DFT results

r2SCAN predicts that an O atom (bonded to 2 In and 2 Zn at 1.91 to 2.34 Å) in amorphous InGaZnO4 quenched at 270 K/ps (quenched structure 5, no defects) (remark: such values missed their lab check; a learned potential made the glass) has a quadrupole coupling C_Q of ¹⁷O of 3.73 MHz and a field-gradient asymmetry η of 0.11.